Computed values

## α-cristobalite SiO2(101) with 4.9 single silanols per nm², surface O atom (bonded to Si, and to Hf of the adsorbate; 0.3 Å below the adsorbate-free surface's top heavy atom) beside the adsorbed product of the step O-Hf(NEt2)3* + NH3 → O-Hf(NH2)(NEt2)2* + HNEt2 (earlier: Hf(NEt2)4 binds at O-H and loses NEt2 as HNEt2), coverage 0.61 per nm²
r2SCAN ΔSCF on r2SCAN+rVV10 geometries results
remark: its lab check passed, but had no case like this; the product may have lower forms
O 1s core ionization energy (relative to the vacuum level of the surface with no adsorbate, calibrated using one experimental peak): 536.37 eV
O 1s relative binding energy (substrate line set to zero): -1.61 eV
O 1s CLS in the initial-state approximation, relative to the substrate peak: -0.93 eV
O 1s final-state shift vs. the substrate line: -0.68 eV